At the GGA-PBEsol level, CdSnO3 (Pnma) shows an energy relative to the C2/m phase of -80.85 meV/atom.
According to r²SCAN, Mg2HfSnO6 (Fm-3m) (at 4.5 GPa) (remark: doubtful) has a hole conductivity effective mass (directional harmonic mean) of 1.425 m_0.